Computed values

With r2SCAN+rVV10//rev-vdW-DF2, we obtain for CH₂CHCH₂ adsorbed on Si-terminated RhSi(011) (MnP type, axes b < a < c) carrying 15.2 preadsorbed Si per nm² (supercell area of 1.58 nm²) (remark: the same calculation in rev-vdW-DF2 missed its lab check on clean surfaces) a formation energy (against CH4(g) and H2(g)) of 2.07 eV and a change in adsorption energy from the clean surface (positive if weaker) of -0.31 eV.
Calculations on SiClI/CoSi₂(110) with mixed Co/Si termination with r2SCAN+rVV10//rev-vdW-DF2 (remark: the same calculation in rev-vdW-DF2 missed its lab check) yield a formation energy (against HCl(g), SiH4(g), HI(g) and H2(g)) of -2.79 eV.
With RPBE//rev-vdW-DF2, we obtain for hydrogen adatom on Al-terminated Al₃Ta(110) bearing 17.2 preadsorbed Al atoms per square nanometre (supercell area of 1.4 nm²) (remark: the same calculation in rev-vdW-DF2 missed its lab check on clean surfaces) a formation energy (against H2(g)) of 0.14 eV and a change in adsorption energy from the clean surface (positive if weaker) of -0.01 eV.
Calculations on Co(CO) on Al/Co-terminated CoAl(110) at an initial Al adatom coverage of 13.2 × 10¹⁴ cm⁻² (supercell area of 0.91 nm²) with RPBE//rev-vdW-DF2 (remark: the same calculation in rev-vdW-DF2 missed its lab check on clean surfaces) yield a formation energy (against Co(s), CH4(g), H2O(g) and H2(g)) of 0.06 eV and a change in adsorption energy from the clean surface (positive if weaker) of -2.05 eV.
Calculations on CH₃CCHC(CH₂)O on Al/Cu-terminated η2-CuAl(001) (axis setting b < c < a) with RPBE//rev-vdW-DF2 (remark: the same calculation in rev-vdW-DF2 missed its lab check) yield a formation energy (against CH4(g), H2O(g) and H2(g)) of 5.53 eV.
Calculations on adsorbed SiH₂CH₃ on Si-terminated Mo₃Si(110) carrying 17.7 pre-adsorbed F per nm² (supercell area of 1.35 nm²) with rev-vdW-DF2 (remark: this method missed its lab check on clean surfaces; the surface itself rearranges; the layer rearranges into a higher form than its reference, and a lower one may exist; an adsorbed state may be short-lived) yield a formation energy (against CH4(g), SiH4(g) and H2(g)) of 1.47 eV and a change in adsorption energy from the clean surface (positive if weaker) of 2.55 eV.
Calculations on substitutional Cl on the O site in amorphous Ga-Zn-O (Ga:Zn = 1:1) (O site, originally CN = 3 with r(O–Ga) = 1.85, 1.89 Å and r(O–Zn) = 1.97 Å, E_C − E_F = 0, w.r.t. ½Cl₂ and ½O₂) with r²SCAN (remark: a learned potential made the glass; not checked against measurements; one site in one model; includes a lasting rearrangement of the glass) yield a formation energy (charge -1) of 2.99 eV.
Calculations on a vacant Si site near the interface between a SiO₂ overlayer and Si₀.₇₅Ge₀.₂₅(001) constrained to the in-plane lattice of Si (Si₀.₇₅Ge₀.₂₅ side, 3.5 Å from interface 1, Ge_1Si_3 site, E_F at Si₀.₇₅Ge₀.₂₅ VBM, Si chemical potential from Si) with HISS (remark: one site in one model; a nearby site is lower; a lower state of another sort isn't counted; not checked against measurements) yield a formation energy (charge +1) of 4.61 eV and a formation energy (charge -2) of 6.18 eV.
With HSE06 (relaxed in HSE06), we obtain for a-In-Ga-Zn-O (In:Ga:Zn = 1:4:1) containing an O_i defect (site hosting a peroxide (O–O) dimer at q = 0, O neighbours Ga at 1.92, 1.95 Å, partner O neighbours Ga at 2.03 Å and Zn at 2.06 Å, n-type limit with E_F at the CBM, O chemical potential from ½O₂) (remark: a learned potential made the glass; not checked against measurements, and a related check on crystals missed; one site in one model; includes a lasting rearrangement of the glass) a formation energy (charge -1) of -0.06 eV and a formation energy (charge -2) of -1.70 eV.
Calculations on an O vacancy near the interface of SiO2 on Si3N4 (model 2) (2-coordinated site (all Si) in a-SiO₂, 3.2 Å away from interface 1, E_F at the top of the a-Si₃N₄ valence band, μ set by molecular O₂) with HSE06 (remark: one site in one model; not checked against measurements) yield a formation energy (charge +2) of 5.53 eV, a formation energy (charge +1) of 6.37 eV, a formation energy (charge 0) of 5.70 eV and a formation energy (charge -1) of 9.72 eV.
Calculations on CH₂OH(ads) on Ru(0001) at a preadsorbed dmpd coverage of 1.3 nm⁻² (1.59 nm² cell, dmpd: 2,4-dimethylpentadienyl) with RPBE//rev-vdW-DF2 (remark: the same calculation in rev-vdW-DF2 missed its lab check on clean surfaces) yield a formation energy (against CH4(g), H2O(g) and H2(g)) of 1.81 eV.
With RPBE//rev-vdW-DF2, we obtain for SiH₃SiHSiH₃ on Si-terminated C54 TiSi₂(111) with a preadsorbed fluorine density of 15.4 × 10¹⁴ atoms/cm² (supercell area of 1.36 nm²) (remark: the same calculation in rev-vdW-DF2 missed its lab check on clean surfaces; the surface itself rearranges; the layer rearranges into a lower form than its reference; the layer has a lower arrangement that the search missed; may include a further rebuilding of the surface) a formation energy (against SiH4(g) and H2(g)) of 1.45 eV and a change in adsorption energy from the clean surface (positive if weaker) of 1.20 eV.
Calculations on cyclo-C(CH₂CH)CHCHCHCH adsorbed on Ir(100) with rev-vdW-DF2 (remark: this method missed its lab check) yield a formation energy (against CH4(g) and H2(g)) of 4.19 eV.
With r²SCAN, we obtain for interstitial-type F defect near the boundary of non-crystalline Al₂O₃ on non-crystalline InGaZnO₄ (0.2 Å into the amorphous Al2O3 from interface 1, bonded to 2 Al at charge +1, bonded to 3 Al at charge -1, Fermi level at the VBM of amorphous InGaZnO4, against F2 molecules) (remark: one site in one model; not checked against measurements) a formation energy (charge -1) of -1.26 eV.
With r²SCAN, we obtain for O interstitial near the interfaces of HfO₂ on SiO₂ on Si(110) (0.7 Å into the amorphous SiO2 from interface 1, the upper (110) face of Si against SiO2, bonded to 2 Si at charge 0, bonded to 2 Si at charge -2, Fermi level at the VBM of Si, against O2 molecules) (remark: one site in one model; its rebonding leaves an atom further out short of a bond; its depth differs with its charge; not checked against measurements) a formation energy (charge -1) of -0.46 eV and a formation energy (charge -2) of 0.40 eV.
With HISS, we obtain for interstitial oxygen close to the interface of Al₂O₃ with the (0001) face of 4H-SiC (0.4 Å into the amorphous Al2O3 from interface 2, the C face, (000-1), of 4H-SiC against Al2O3, bonded to 1 Al + 1 C at charge +1, bonded to 1 Al + 1 C at charge 0, Fermi level at the VBM of 4H-SiC, against O2 molecules) (remark: one site in one model; not checked against measurements) a formation energy (charge +1) of -1.77 eV and a formation energy (charge 0) of -1.64 eV.
Calculations on adsorbed CoCl on CoSi(100) (mixed Co/Si termination, N(CH₃)₂ precoverage 3.4 nm⁻²) (supercell area of 1.17 nm²) with r2SCAN+rVV10//rev-vdW-DF2 (remark: the same calculation in rev-vdW-DF2 missed its lab check on clean surfaces; the slab's lower magnetic state isn't used) yield a formation energy (against Co(s), HCl(g) and H2(g)) of -1.13 eV.
With r²SCAN, we obtain for interstitial oxygen near the interface between SiO₂ and Si(110) (5.7 Å into the amorphous SiO2 from interface 2, bonded to 1 H + 1 O at charge 0, bonded to 1 H + 1 Si at charge -2, Fermi level at the VBM of Si, against O2 molecules) (remark: one site in one model; not converged with the cell's size; not checked against measurements) a formation energy (charge -2) of 1.74 eV.
With HISS, we obtain for interstitial carbon close to the interface of SiO₂ with the (112̄0) face of 4H-SiC (0.7 Å into the amorphous SiO2 from interface 2, bonded to 1 C + 1 O at charge +2, bonded to 1 O + 2 Si at charge -2, Fermi level at the VBM of 4H-SiC, against graphite) (remark: one site in one model; includes a wider rearrangement of the stack; not checked against measurements) a formation energy (charge +1) of 1.00 eV, a formation energy (charge 0) of 1.52 eV and a formation energy (charge -1) of 4.94 eV.
Calculations on a missing oxygen atom near the interface of o-Hf₀.₅Zr₀.₅O₂(100) on a-Al₂O₃ (2.3 Å into the amorphous Al2O3 from interface 1, at a site bonded to 3 Al, Fermi level at the VBM of orthorhombic Hf0.5Zr0.5O2, against O2 molecules) with HSE06 (remark: one site in one model; a lower structure may be missing; not checked against measurements) yield a formation energy (charge +2) of -1.65 eV.
Calculations on N(CH₃)₂ on Al-terminated NiAl(100) with r2SCAN+rVV10//rev-vdW-DF2 (remark: the same calculation in rev-vdW-DF2 missed its lab check) yield a formation energy (against CH4(g), NH3(g) and H2(g)) of 0.53 eV.
Calculations on atomic H adsorbed on Ni/Si-terminated NiSi(111) precovered with 7.8 Ni per nm² (1.16 nm² cell) with r2SCAN+rVV10//rev-vdW-DF2 (remark: the same calculation in rev-vdW-DF2 missed its lab check on clean surfaces) yield a formation energy (against H2(g)) of -0.80 eV and a change in adsorption energy from the clean surface (positive if weaker) of -0.05 eV.
Calculations on Mo(CH2CHCHCH2)(CH2CHCCH2) adsorbed on Mo(110) precovered with 8.0 O per nm² (1.12 nm² cell) with optB88-vdW//rev-vdW-DF2 (remark: the same calculation in rev-vdW-DF2 missed its lab check on clean surfaces; the layer rearranges into a higher form than its reference, and a lower one may exist) yield a formation energy (against Mo(s), CH4(g) and H2(g)) of 7.64 eV.
Calculations on Ir adatom on P-precovered (10.2 per nm²), Si-terminated IrSi(011) (axes b < a < c) (supercell area of 1.57 nm²) with optB88-vdW//rev-vdW-DF2 (remark: the same calculation in rev-vdW-DF2 missed its lab check on clean surfaces; the surface itself rearranges; the layer rearranges into a higher form than its reference, and a lower one may exist; an adsorbed state may be short-lived) yield a formation energy (against Ir(s)) of 0.38 eV and a change in adsorption energy from the clean surface (positive if weaker) of -0.72 eV.